We ran DFT (LDA) on ordered Al0.5In0.5P in P-4m2 (remark: doubtful: it includes the strain energy of another functional's geometry) and found that its energy of mixing from InP and AlP in the F-43m structure is 9.807 meV/atom.
We ran MACE-MPA-0 (machine-learned potential) on AlIn3P4 in P-43m and found that its energy of mixing from InP and AlP in the F-43m structure is 4.987 meV/atom.
When ordered Al0.75In0.25P in P-43m is calculated with r²SCAN+rVV10 (remark: doubtful: it includes the strain energy of another functional's geometry), the energy of mixing from InP and AlP in the F-43m structure is 10.55 meV/atom.